First-principles data

Within binary-encounter-Bethe (BEB) theory on Hartree-Fock orbitals with an ωB97M-V threshold, gaseous PH(iPr) (name: hydrido(isopropyl)phosphorus) (remark: not checked against measurements) is found to have an electron-impact TICS at 10 eV of 0.212 Å², an electron-impact TICS at 12 eV of 0.746 Å², an electron-impact TICS at 15 eV of 1.95 Å², an electron-impact TICS at 20 eV of 4.66 Å², an electron-impact TICS at 30 eV of 8.57 Å² and an electron-impact TICS at 50 eV of 11.6 Å².
Within B2GP-PLYP-D3(BJ)//ωB97X-D3(BJ), the gas-phase ion-pair formation e⁻ + Se(NH2)(OiPr) → Se(OiPr)⁺ + NH2⁻ + e⁻ (remark: not checked against measurements) is found to have a thermodynamic threshold (T = 0 K) of 10.14 eV.
Within r2SCAN+rVV10, w-ZnO:Sr with Sr at 16.7% of cation sites (stress-free, single Zn40Sr8O48 special quasirandom structure, collective polarization reversal through the hexagonal-BN-like intermediate) is found to have a V‡ per cation site of 24.90 Å³, a c/a ratio at the transition state of 1.318 and a calculated band gap E_g (at the transition state) of 1.65 eV.
O in an interstitial site at the Al3Sc(111)–Ti(0001) coincidence boundary (area per solute 0.87 nm², surface cell ratio 1:4, relative rotation 0°, residual Ti strain -1.6% / -1.6%) was studied in PBEsol (remark: the same calculation in r2SCAN missed its lab check; an idealized interface, with no sites tried inside the Ti; the conductor would break within itself first), where its Δ(2γ_int) per solute atom in the Rice-Wang model, solute on the Ti fracture surface (negative = embrittling) equals -1.48 eV.
Within HSE06, Sn on Zn's site in ZnTe (F-43m) (with the pure elements as reservoirs) (remark: not checked against measurements) is found to have a defect formation energy E^f for a mid-gap Fermi level of 2.28 eV, an equilibrium charge state for a mid-gap Fermi level of 0.00 e, an energy of formation for net charge +2 with the electron chemical potential at the VBM of 0.52 eV, an energy of formation for net charge +1 with the electron chemical potential at the VBM of 1.25 eV and an energy of formation for net charge 0 with the electron chemical potential at the VBM of 2.28 eV.
Within HSE06 on r2SCAN geometries, an O atom (bonded to 1 In and 3 Zn at 1.93 to 2.12 Å) in a-InZnO (In:Zn = 1:1) (undefected host, quenched structure no. 3) (remark: such values missed their lab check; a learned potential made the glass) is found to have a ¹⁷O quadrupole coupling constant (C_Q) of 2.96 MHz.
the gas-phase ligand exchange TiI4 + Al(CH3)2Cl → TiClI3 + Al(CH3)2I was studied in ωB97X-D3(BJ), where its Δ_rS(298 K, 1 bar) equals 17.4 J/(mol K) and its zero-point energy correction to the reaction enthalpy equals 0.3 kJ mol⁻¹.
Within transition-state theory on HSE06-D3(BJ)//r2SCAN+rVV10, the reaction C11H19O2* + H2 → Hthd + H* at a full inhibitor layer of 2,2,6,6-tetramethyl-3,5-heptanedione (enol) (bound by Hthd + NH2* → C11H19O2* + NH3; 1.7 per nm²) on a-Si3N4 slab terminated by NH2 (4.3 nm⁻²) and NH (4.3 nm⁻²) (A = 1.16 nm², P = 10 Pa) (remark: r2SCAN+rVV10 missed its lab check on layers' densities and losses; crowded by its periodic images; its edge-sharing tetrahedra may be unusually reactive; one patch of a glass that a learned potential made; the slab has a lower form) is found to have a common logarithm of the rate coefficient for the reverse process (per second) at 250 °C of -2.9 and a log10 of the reaction probability per impingement at T = 250 °C of -22.3.
Within PBEsol + Boltzmann transport with electron-phonon scattering, rock-salt zirconium(IV) carbide (Fm-3m) (remark: the same calculation in r2SCAN missed its lab check) is found to have a phonon-limited electrical resistivity at 295 K of 15.7 μΩ-cm and a λ_mfp at 295 K, from ρλ/ρ_e-ph of 19.3 nm.
NO/Ir(211) was studied in RPBE//rev-vdW-DF2 (remark: the same calculation in rev-vdW-DF2 missed its lab check on binding energies), where its adsorption Gibbs free energy ΔG_ads(T, p) at T = 200 °C and p = 10 Pa, harmonic approximation equals -1.33 eV, its adsorption Gibbs free energy ΔG_ads(T, p) at T = 300 °C and p = 10 Pa, harmonic approximation equals -1.09 eV and its adsorption Gibbs free energy ΔG_ads(T, p) at T = 400 °C and p = 10 Pa, harmonic approximation equals -0.86 eV.
Tantalum incorporated on the aluminum sublattice (Ta_Al) in CsCl-type nickel monoaluminide was studied in RPBE (remark: not checked against measurements), where its principal value of the isotropic elastic dipole tensor, P (positive = expansive) equals 6.3 eV.
Within B2GP-PLYP-D3(BJ)//ωB97X-D3(BJ), CF3⁻ formation from (CF3)2CHOH by gas-phase DEA with loss of neutral CF3CHOH (parent molecule: hexafluoroisopropanol) (remark: not checked against measurements) is found to have a thermodynamic threshold (T = 0 K) of 2.03 eV.
a Ge dangling bond (backed by three Ge) near the interface of Al2O3 on Ge(001) (0.7 Å into the Ge from interface 1, the upper (001) face of Ge against Al2O3, total charge 0, reaction: among the atoms of Ge• + HF, a step that breaks Ge-Ge and O-H and forms Ge-H and Ge-O) was studied in r2SCAN (remark: one path at one site in one model; the end is hardly a minimum; not checked against measurements), where its energy of the final state relative to the initial state equals 1.68 eV.
A hydrogen–vacancy defect pair (H_i–V_Al) in alpha-aluminum(III) oxide (R-3c) (charge -1, spin 1/2, about C1 symmetry, nucleus: O with 3 Al at 1.78 to 1.86 Å and 1 H at 2.04 Å, 3.14 Å from the atom with the most spin) was studied in HSE06, where its ¹⁷O A_iso equals -3.35 MHz, its uniaxial hyperfine constant b of the oxygen-17 nucleus (A∥ = a + 2b) equals -2.91 MHz, its C_Q(¹⁷O) equals -1.80 MHz, its electric field gradient asymmetry parameter equals 0.81, its site spin magnetisation (Voronoi-cell integration) equals 0.016 electrons and its local s-channel spin population (PAW-sphere projection) equals 0.001 electrons.
A surface W atom (bonded to 10 W, and to Mo of the adsorbate; 0.1 Å below the adsorbate-free surface's top heavy atom) beside intact adsorbed MoO2Cl2 on adsorbate-free W(110) (adsorption density 0.88 nm⁻²) was studied in RPBE ΔSCF on r2SCAN+rVV10 geometries (remark: its lab check passed, but had no case like this; partly dissociated, with a bond stretched by over 18%; at best metastable, as a reacted form is lower), where its W 4f7/2 core-level binding energy relative to E_F (calibrated against one experimental peak) equals 30.79 eV and its XPS chemical shift of W 4f7/2 from the substrate component equals -0.61 eV.
Within r2SCAN molecular dynamics, one impact of a neutral 15 eV Ar atom on clean Si(100)-p(2×2) with buckled dimers (0° off-normal, 0 K slab, initial line of flight 1.79 Å from Si in the top layer and 0.84 Å from Si at z = 1.4 Å, depth z positive into the slab from the outermost host atom) (remark: one trajectory, not a mean) is found to have a projectile kinetic energy E_k at time 44.7 fs of 7.30 eV, a projectile kinetic energy E_k at time 53.8 fs of 6.03 eV, a projectile kinetic energy E_k at time 84.1 fs of 1.95 eV, a projectile kinetic energy E_k at time 108.1 fs of 1.88 eV, a projectile kinetic energy E_k at time 126.1 fs of 2.70 eV and a projectile kinetic energy E_k at time 162.1 fs of 3.07 eV.
Within B3LYP-D4/C-PCM, the third transition state in the aqueous cleavage of the Si-O bond of Si(C3H7)(OH)2-OSiH3 (a cluster model of a low-k film or a silane's monolayer) by HF (3 further explicit waters, etchant at 1 mol/L, associative path; at this point: Si-O breaks) is found to have a r(Si–O_leaving) of 2.313 Å and a magnitude of the imaginary vibrational frequency of 122 cm⁻¹.
Within r2SCAN, polar orthorhombic Hf0.5Zr0.5O2 (space group 29) with cation-site Ga at 6.25% and compensating O vacancies on 1.56% of the O sublattice (+3% biaxial strain relative to the polar phase's (111) plane, lowest-energy orientation for this phase, one Hf15Zr15Ga2O63 SQS cell) (remark: not checked against measurements; the best-oriented polar phase is strongly distorted) is found to have a pseudocubic lattice parameter, shortest axis of 5.103 Å, a middle pseudocubic lattice parameter of 5.147 Å and a maximum pseudocubic lattice parameter of 5.267 Å.
Within r2SCAN-D4//PBE0-D3(BJ), the gas-phase reaction SnMe(NMe2)3 + HF → SnF(NMe2)3 + CH4 (remark: not checked against measurements) is found to have a ΔH_rxn at 298 K of -95.1 kJ mol⁻¹.
Within transition-state theory on r2SCAN+rVV10, dicarbonyl(methylcyclopentadienyl)(nitrosyl)molybdenum adsorbed on a full inhibitor layer of bis(dimethylamino)dimethylsilane (bound by SiMe2(NMe2)2 → SiC4H12N* + C2H6N*; 1.1 per nm²) on clean TiN(100) surface (in-plane cell area 1.78 nm²) (remark: not checked against measurements; it binds more strongly between the inhibitors; with estimated vibrations) is found to have an Arrhenius E_a for molecular desorption at 250 °C of 1.47 eV, a log10 of the prefactor of molecular desorption in s⁻¹ at 250 °C of 20.3, a base-10 logarithm of the rate constant for desorption of the intact molecule in s⁻¹ at 150 °C of 2.8, a base-10 logarithm of the rate constant for desorption of the intact molecule in s⁻¹ at 250 °C of 6.1 and a base-10 logarithm of the rate constant for desorption of the intact molecule in s⁻¹ at 350 °C of 8.4.
the reaction Ru(cod)(CO)3(g) + 8 NH3(g) → Ru(s) + 8 HCN(g) + 3 CO(g) + 14 H2(g) (cod: 1,5-cyclooctadiene) was studied in r2SCAN+rVV10//rev-vdW-DF2 (remark: this method missed its lab check, putting depositions too far uphill), where its reaction energy without zero-point or thermal corrections equals 22.24 eV, its free energy change of the reaction at 200 °C, 1 bar of each gas equals 8.29 eV, its free energy change of the reaction at 300 °C, 1 bar of each gas equals 6.10 eV and its free energy change of the reaction at 400 °C, 1 bar of each gas equals 3.87 eV.
Within a collision-limit estimate on r2SCAN-D4//PBE0-D3(BJ), the gas-phase reaction VI2 → VI + I (remark: not checked against measurements) is found to have a log10(k∞,max/s⁻¹) at 200 °C of -18.5, a log10(k∞,max/s⁻¹) at 300 °C of -12.3 and a log10(k∞,max/s⁻¹) at 400 °C of -8.0.
A Si atom (bonded to 3 O at 1.54 to 1.56 Å; 2.2 Å from the defect's centre; 3.6 Å into the amorphous SiO2 from the interface) at an O vacancy (charge +2; 3.1 Å into the amorphous SiO2 from the interface) in a stack of all-amorphous HfO2-on-SiO2 stack was studied in PBEsol ΔSCF on HSE06 geometries (remark: atoms' shifts narrowly missed their lab check; one small model of the interface; includes a wider rearrangement of the stack; a final state kept from drawing electrons into an empty level; the frozen core made Si's shifts 12% too large in test molecules; not converged with the cell's size), where its Si 2p core-level shift with respect to the mean binding energy in the interior of a-SiO2 without the defect equals 1.96 eV and its Si 2p ΔBE (initial-state part, ref. mean BE inside a-SiO2 without the defect) equals 2.14 eV.
the OsS + S channel of gas-phase OsS2 dissociation was studied in ωB97M-V//ωB97X-D3(BJ) (remark: not checked against measurements), where its bond strength (BDE, 0 K) equals 4.63 eV.